DFT results

crystal  space group  case  method  remark  result
Ca2MoO5  C2  at 6 GPa  PET-OMAD-S (machine-learned potential)  without LO-TO splitting  maximum zone-center phonon frequency (no LO-TO splitting) 806 cm-1
D03 Mg3La  -  -  r²SCAN  without LO-TO splitting  maximum zone-center phonon frequency (no LO-TO splitting) 230 cm-1
Ba3La4O9  R-3  -  HSE06  -  computed bandgap energy 4.28 eV
Rb2LuInI6  Fm-3m  -  LDA  doubtful: it includes the strain energy of another functional's geometry  formation enthalpy -1.43 eV per atom
HfMoN2  P312  -  GGA-PBEsol  -  formation enthalpy -1.07 eV per atom
Ca2Sn2GeP  P4mm  -  PET-MAD-S 1.6 (machine-learned potential)  -  formation enthalpy -0.57 eV per atom
Pb2TeI2  R-3m  -  rVV10  -  average volume per atom 40.0 A^3/atom
KDyTe2  R-3m  -  GGA-PBEsol  without LO-TO splitting  maximum zone-center phonon frequency (no LO-TO splitting) 137 cm-1